Computed values

Crystal & Case & Method & Remark & Result \\
\hline
interstitial H in amorphous In-Ga-Zn oxide (In:Ga:Zn = 1:4:1) & mean over sites & HISS + transition-state theory with r²SCAN prefactors & a learned potential made the glass; not checked against measurements; in r2SCAN it would probably ionise first at some sites; a larger cell would probably lower r2SCAN's barrier at some sites & lg(k/s⁻¹) at 100 °C of the lowest-barrier reaction turning metal-bound H into hydroxyl, q = -1 -5.4; lg(k/s⁻¹) at 250 °C of the lowest-barrier reaction turning metal-bound H into hydroxyl, q = -1 0.0 \\
an interstitial N2 molecule in amorphous InGaZnO4 (cooled at 270 K/ps) & mean over sites beside voids & HSE06 + transition-state theory with r²SCAN prefactors & a learned potential made the glass; not checked against measurements; a lower hop is often missed; one hop doesn't show how mobile it is & log10 rate of the lowest-barrier N$_2$ diffusion hop, in s⁻¹, charge state 0, T = 100 °C -13.9; log10 rate of the lowest-barrier N$_2$ diffusion hop, in s⁻¹, charge state 0, T = 250 °C -6.4; log10 rate of the lowest-barrier N$_2$ diffusion hop, in s⁻¹, charge state 0, T = 400 °C -2.3 \\